Calculated properties

gas-phase electron-impact dissociative ionization e + TeBr4 → TeBr3⁺ + Br + 2e / PBE0-D3(BJ)//ωB97X-D3(BJ) (remark: not checked against measurements) / thermochemical threshold at 0 K 9.47 eV
Ge dangling bond back-bonded to three Ge atoms near the GeO2/Ge(001) interface, 0.9 Å into the Ge from interface 1, total charge -1, reaction: Ge-H + H in a bond of the channel → bare Ge + H2 / r2SCAN + transition-state theory with a kT/h prefactor (remark: one path at one site in one model; the bonds that change differ from those named; not checked against measurements) / log10(kf/s⁻¹) with zero-point energy correction at 125 °C 7.9 / log10(kf/s⁻¹) with zero-point energy correction at 400 °C 10.2 / base-10 logarithm of the reverse rate constant (s⁻¹) including zero-point energy at 125 °C -6.8 / base-10 logarithm of the reverse rate constant (s⁻¹) including zero-point energy at 400 °C 1.5
reaction Rh(acac)(CO)2(g) + 1/2 BH3(g) → Rh(s) + 1/2 BH2OC(CH3)(CHC(CH3)(O))(g) + 2 CHCOH(g) + 1/2 CO2(g), acac: acetylacetonate / r2SCAN+rVV10//rev-vdW-DF2 (remark: this method missed its lab check, putting depositions too far uphill) / reaction energy without zero-point or thermal corrections 4.29 eV / reaction free energy at 200 °C with each gas at 1 bar 3.03 eV / reaction free energy at 300 °C with each gas at 1 bar 2.79 eV / reaction free energy at 400 °C with each gas at 1 bar 2.54 eV
dimerized Ge(100)-(2×1) slab with one Ge–OH and one Ge–H bond per dimer (all Ge–OH on the same side of the row), band of the Ge-H stretch of GeH bonded to three Ge (one mode per cell) at the reacting site before the step O-H* + Hf(NMe2)4 → O-Hf(NMe2)3* + HNMe2, 1.3 nm² surface cell / DFT-PBEsol / bond length averaged over the stretching bonds 1.548 Å
amorphous InGaZnO4 (cooled at 3 K/ps), In atom (neighbours O at 2.04, 2.07, 2.11 and 2.11 Å; nearest metal Zn at 3.16 Å; 3.92 Å from the defect) at an O vacancy (charge +2; the missing O was bonded to 3 Ga; nearest metals Ga at 1.7 Å, Ga at 2.1 Å, Ga at 2.7 Å, Ga at 2.7 Å and In at 3.3 Å) / LAK ΔSCF on r2SCAN geometries (remark: not checked against measurements; a learned potential made the glass; includes a lasting rearrangement of the glass; without the cell's charged background, about 0.2 eV higher per unit of positive charge) / ΔEB(In 3d) with respect to the pristine-film In average 0.22 eV
ligand exchange between [Ge(HO2)2(OH)4]²⁻ and H2O2 in water (yielding [Ge(HO2)3(OH)3]²⁻ + H2O), ligand, in any protonation state: peroxide / ωB97M-V/SMD//B3LYP-D4 with 12 explicit outer waters plus a DLPNO-CCSD(T) correction found without them (remark: not checked against measurements, and ωB97M-V/SMD's mean absolute error on binding constants is 1.8 log units) / log Keq at 25 °C -1.0
4H-SiC (P63mc) with a substitutional In concentration of 3.0×10²¹/cm³ (6.25% of Si lattice sites), periodic array of neutral dopants, site beside 4 C (hexagonal), at the undoped r2SCAN lattice, a competing form, moved to the site beside 4 C (quasi-cubic), site symmetry 3m / DFT-r2SCAN (remark: not checked against measurements) / energy above the most stable configuration (3m site symmetry) 0.05 eV / mean nearest-neighbour distance of indium 2.098 Å / min. NN distance of In 2.084 Å / maximum nearest-neighbor (NN) distance d_max of In 2.102 Å / displacement of the In atom from its ideal lattice site 0.06 Å
a-Al2O3/a-In3GaZn2O8 interface with a nearby oxygen vacancy, mixed Ga/In/Zn coordination (1/1/2), 6.8 Å inside a-In3GaZn2O8 from interface 1, EF at the top of the a-In3GaZn2O8 valence band, μ set by molecular O2 / DFT-r2SCAN (remark: one site in one model; includes a wider rearrangement of the stack; not converged with the cell's size; not checked against measurements) / defect formation energy in charge state +1 1.85 eV / defect formation energy in charge state 0 3.20 eV
silicon, Al–O defect pair (Al_Si–O_i), charge 0, spin 1/2, about Cs symmetry, nucleus: Si with 3 Si at 2.31 to 2.34 Å and 1 Al at 2.55 Å, with the most spin / DFT-HSE06 (remark: this charge is never the stable one; probably depends on the cell's size; sensitive to the k-mesh) / local spin population from Voronoi analysis 0.290 electrons / s-projected spin magnetization within the atom's PAW sphere 0.007 electrons / Np↑ − Np↓ in the atom's PAW sphere 0.120 electrons / d-projected spin magnetization within the atom's PAW sphere 0.004 electrons
amorphous Al2O3 surface with an OH density of 7.2 nm⁻², full inhibitor layer of CF3C2H4SH (bound by CF3C2H4SH + OH* → C3H4SF3* + H2O), 1.11 nm² surface unit cell, packing density 2.7 molecules/nm² / rev-vdW-DF2//r2SCAN+rVV10 (remark: r2SCAN+rVV10 missed its lab check on layers' densities and losses; one patch of a glass that a learned potential made; the full layer is unfavourable at 200 °C and 100 Pa; the slab has a lower form) / average reaction energy per molecule 0.03 eV / reaction energy of re-inserting the least stable molecule into the layer 0.21 eV
gas-phase reaction TaCl4(NHiPr) → TaCl4 + NHiPr / PBE0-D3(BJ) / interatomic distance from tantalum to the nitrogen atom of the leaving ligand in the reactant 1.926 Å / Wiberg-Mayer bond order to the leaving group (total) 1.20 / relaxed bond force constant k_relaxed for the bond that dissociates 390 N/m / Bader fragment charge of the leaving ligand before dissociation -0.36 e / De to unrelaxed fragments 426 kJ/mol
reaction Ni(iPr-dad)* → Ni* + iPr-dad* on Ni(111), iPr-dad: 1,4-diisopropyl-1,4-diazabutadiene / optB88-vdW//rev-vdW-DF2 (remark: the same calculation in rev-vdW-DF2 missed its lab check) / barrier height from the adsorbed reactant to the transition state 0.78 eV
monoclinic gallium oxide, Tc-on-Ga substitution, ground-state structure at each charge state q / DD-r2SCAN (remark: not checked against measurements) / donor level (0/+1) above Ev 4.31 eV / pressure coefficient of ε(+1/0) − EV 7 meV/GPa / pressure coefficient of EC − ε(+1/0) 38 meV/GPa
Cu(111) carrying one adatom, reaction CuCl* + CNCH3(g) → CuCl(CNCH3)* at the added Cu atom (originally bonded to 3 Cu), 1.37 nm² supercell / RPBE//r2SCAN+rVV10 (remark: not checked against measurements) / reaction energy of the ligand's uptake -1.03 eV
Rh(C2H4)Cl2(ads) → RhCl2(ads) + C2H4(ads) on mixed-terminated (Al/Rh) RhAl(110) / optB88-vdW//rev-vdW-DF2 (remark: this method puts whole depositions too far uphill) / surface reaction energy ΔE, each adsorbate in its own cell -0.35 eV
aluminum-doped 3C-SiC (F-43m) with [Al_C] = 4.5×10²⁰ cm⁻³ (0.926% of that sublattice), neutral dopants arranged periodically, fixed undoped r2SCAN cell, without spin-orbit interaction / LAK on r2SCAN geometries (remark: not checked against measurements) / computed mean in-gap impurity-band position ⟨EIB⟩ − E_VBM (majority spin) 0.99 eV / computed lower edge of the majority-spin in-gap impurity band relative to the VBM 0.93 eV / computed in-gap impurity band (IB) upper edge for majority spin (VBM = 0) 1.05 eV / occupancy of the majority-spin in-gap impurity band 100 % / weight of the majority-spin in-gap impurity states on the Al site 20 % / fraction of the majority-spin in-gap impurity band localized on the nearest neighbors of Al 29 %
OH-terminated amorphous HfO2 (6.7 OH nm⁻²), intact adsorbed H2O2, 0.84 nm⁻² coverage / r2SCAN on r2SCAN+rVV10 geometries (remark: one small patch, and a learned potential made the glass) / change in vacuum level on adsorption (after minus before) 0.09 eV
Al–Cl scission in adsorbed Al(CH3CH(CH2)CH3)3Cl yielding surface-bound Al(CH3CH(CH2)CH3)3 and Cl fragments on Al/Ir-terminated IrAl(110) / RPBE//rev-vdW-DF2 (remark: a bond is so stretched that an adsorbate may be little more than its pieces; the barrier may be far too high, as the path may not begin at the reactant's lowest pose; only an estimate, as no saddle converged) / barrier height from the adsorbed reactant to the transition state 1.21 eV
SiH3SiH2 adsorbed on the Si-terminated CoSi2(111) surface / r2SCAN+rVV10//rev-vdW-DF2 (remark: the same calculation in rev-vdW-DF2 missed its lab check; a bond is so stretched that an adsorbate may be little more than its pieces) / ΔE_form (ref. SiH4(g) and H2(g)) -1.72 eV
InSe/Al2Te3 heterobilayer with polar α-In2Se3-type Al2Te3, 1×1/1×1 interface, polar sheet strained to commensurability, its P toward InSe, contact on its CN = 4 side / rev-vdW-DF2 (remark: not checked against measurements; rough, as the gap is nearly or fully closed) / computed VBM–CBM gap 0.01 eV
Si2H6 on Si-terminated tetragonal MoSi2(112) with 19.4 preadsorbed Mo atoms per nm², supercell area of 1.24 nm² / optB88-vdW//rev-vdW-DF2 (remark: the same calculation in rev-vdW-DF2 missed its lab check on clean surfaces; the surface itself rearranges; the layer rearranges into a lower form than its reference; an adsorbed state may be short-lived; it may split as it lands; it binds differently on the clean surface) / change in E_ads with respect to the pristine surface (positive = less strongly bound) -2.73 eV
ZnCl(H2O)5+ = ZnCl(OH)(H2O)2 + 2 H2O + H+ (aqueous) / LC-ωPBE-D3(BJ)/SMD//B3LYP-D4 with no outer waters and a literature proton hydration energy (remark: the same calculation in ωB97M-V/SMD missed its lab check; the method's mean absolute error on like measurements is 4.1 log units) / acid dissociation constant (pKa) at 25 °C 5.6
gas-phase dissociative ionization e⁻ + GeEtCl3 → GeEtCl2⁺ + Cl + 2 e⁻ / ωB97M-V//ωB97X-D3(BJ) (remark: not checked against measurements) / thermochemical threshold at 0 K 11.53 eV
NiF* -> Ni* + F* on Ni/Si-terminated NiSi (111) / harmonic transition-state theory on rev-vdW-DF2 (remark: this method missed its lab check on barriers; no saddle was found on the path) / log10 kb (s⁻¹ per site, unit coverages) at 300 °C 4.5
bare W(110), full inhibitor layer of tris(dimethylamino)(methyl)silane (bound by SiMe(NMe2)3 → SiC5H15N2* + C2H6N*), 1.48 nm² cell, 1.3 molecules per nm² / r2SCAN+rVV10 / mean surface-adsorbate Si-W bond length 2.61 Å / mean surface-adsorbate N-W bond length 2.32 Å / mean Bader (QTAIM) charge of a molecule's largest adsorbed fragment -0.47 e / supercell dipole moment change from the uninhibited surface, positive when the positive end points to the vacuum 1.76 e Å
amorphous In-Ga-Zn oxide (In:Ga:Zn = 2:1:1), In atom (bonded to 5 O; 2.60 Å from the defect) at interstitial H (charge -1; as H on metal; nearest metals Zn at 1.5 Å, Ga at 2.1 Å, In at 2.6 Å, In at 3.2 Å and Ga at 3.5 Å) / HSE06 on r2SCAN geometries (remark: such values missed their lab check, which had only other elements; a learned potential made the glass; usually not the lowest form at this charge) / ¹¹⁵In quadrupolar coupling constant C_Q -243 MHz
clean Ru(0001), reaction [C4H10O3P]H* + Hf(NMe2)4 → [C4H10O3P]Hf(NMe2)3* + HNMe2 (Hf(NMe2)4 = tetrakis(dimethylamido)hafnium) at a full inhibitor layer of butylphosphonic acid (bound by BuPO3H2 → PC4H10O3* + ½ H2; 5.7 per nm²), less one molecule per cell,, surface cell area 1.57 nm² / rev-vdW-DF2//r2SCAN+rVV10 (remark: not checked against measurements; a chelated product may be lower; a product has no bond to the surface, and might desorb; the reference layer relaxed to a lower form) / E(adsorbed products) − E(separated reactants) -0.83 eV
NiCl2(10-14), reaction Ni(SCH3)2* → Ni vacancy + Ni(SCH3)2(g) at a top Ni atom (originally bonded to 5 Cl), 1.44 nm² cell / r2SCAN+rVV10 (remark: not checked against measurements; another spin state is close in energy) / E_des of the etch product 4.04 eV
amorphous oxide with a metal composition of In:Ga:Zn = 4:2:3, O atom (bonded to 3 In; 2.98 Å from the defect) at an O vacancy (charge 0; the missing O was bonded to 2 In and 1 Ga; nearest metals Ga at 1.6 Å, In at 1.8 Å, In at 1.9 Å, In at 3.1 Å and Ga at 3.3 Å) / DFT-r2SCAN (remark: such values missed their lab check; a learned potential made the glass) / ¹⁷O quadrupolar coupling constant C_Q 4.46 MHz / electric field gradient asymmetry parameter 0.40
oxygen vacancy near the HfO2/Si(001) interface, 5.3 Å into the amorphous HfO2 from interface 1, the upper (001) face of Si against HfO2, at a site bonded to 3 Hf, Fermi level at the VBM of Si, against O2 molecules / DFT-r2SCAN (remark: one site in one model; not checked against measurements) / defect formation energy in charge state +1 5.14 eV / defect formation energy in charge state 0 6.54 eV
(101)-oriented α-cristobalite SiO2 with a single-silanol surface concentration of 4.9 × 10¹⁴ cm⁻², N atom (in C6H18N3Sn; bonded to 2 C and Sn; accepting an H bond from O; one of 2 alike) of the adsorbed product of the step O-H* + Sn(NMe2)4 → O-Sn(NMe2)3* + HNMe2, 0.61 nm⁻² coverage / PBEsol ΔSCF on r2SCAN+rVV10 geometries (remark: not checked against measurements; the product may have lower forms) / XPS chemical shift of N 1s relative to nitrogen bonded to 2 C and Sn in gaseous tetrakis(dimethylamino)tin 1.31 eV
an isolated pair of neutral La and Tl atoms, lowest electronic state found, spin-unrestricted / scalar-relativistic r2SCAN / net number of unpaired electrons at 0.9 Å 4 / net number of unpaired electrons at 1.1 Å 0.00 / net number of unpaired electrons at 1.2 Å 0.00 / net number of unpaired electrons at 1.3 Å 0.00 / net number of unpaired electrons at 1.4 Å 0.00 / net number of unpaired electrons at 1.5 Å 0.00